| crystal | system | theory | remark | kinetic energy of the reflected Ar [eV] | share of its energy that the reflected Ar keeps [%] | exit angle of the reflected Ar (from the normal) [degrees] | scattering angle of the reflected Ar (from its incident direction) [degrees] |
|---|---|---|---|---|---|---|---|
| Mo(110) + 0.5 ML O (3-fold hollow, 2×1) | one impact of a neutral 50 eV Ar atom, incident at 75° from the normal, on a line that passes 1.74 Å from O 1.1 Å above the top and 1.92 Å from O 1.1 Å above the top, slab at 0 K | r²SCAN molecular dynamics | not checked against measurements; one trajectory, not a mean | 38.74 | 77.5 | 70 | 35 |